an O vacancy holding one H in amorphous InGaZnO4 of low density (5.24 g/cm³), 24 sampled sites that can trap electrons, Fermi level at the conduction band minimum by DFT-HSE06 (remark: a learned potential made the glass; not checked against measurements) -> share of sites whose stable charge is +1 96 %, share of sites whose stable charge is -1 4 %